- Ge(100)-(2×1), with one OH and one H on each dimer, and every OH on the same side of the row, band of the Ge-H stretch of GeH bonded to three Ge (4 modes per cell), 1.3 nm² cell: r2SCAN+rVV10 intensity-weighted band center in the harmonic approximation 2072 cm-1, anharmonic frequency (Morse estimate) 1991 cm-1, ν̃_harm with H replaced by ²H 1475 cm-1
- Al_Hf substitution in the TaN(001)/amorphous HfO₂/TaN(001) sandwich, d = 2.4 Å from the electrode's outermost plane, interface 1, 1 N + 6 O coordination, 8.0×10¹³ cm^-2: DFT (PBEsol) (remark: one site in one model; includes another atom's leaving its site; includes a wider rearrangement of the stack; only its sign was checked against measurements) change in the barrier to electrons at the gate electrode (positive when the effective work function goes up) -0.02 eV